[HSE06 hybrid DFT] Zn5S2Se2Te (R3m), biaxial ε_∥ = -1.5%, (10-10) plane: calculated direct gap E_g,dir = 1.230 eV, strain-induced change in total energy = 3.790 meV per atom, average in-plane stress (tensile positive) = -1.784 GPa
[HSE06 hybrid DFT] CsRbGeCl4 (I4mm), +2% uniaxial strain along [110]: calculated direct gap E_g,dir = 2.318 eV, strain-induced change in total energy = 0.895 meV per atom, tension-positive uniaxial stress = 0.421 GPa